Within the study of a defect in HSE06 (with r2SCAN's lattice and size correction), a sulfur interstitial (S_i) in ilmenite-type NbLiO3 (#148) is found to have a donor level below the CBM (HSE06) of 2.44 eV, a defect acceptor charge transition level (CTL) relative to EV from the HSE06 hybrid functional of 4.40 eV and an ionisation energy of the defect's deepest level with respect to the nearer band edge (HSE06) of 2.68 eV.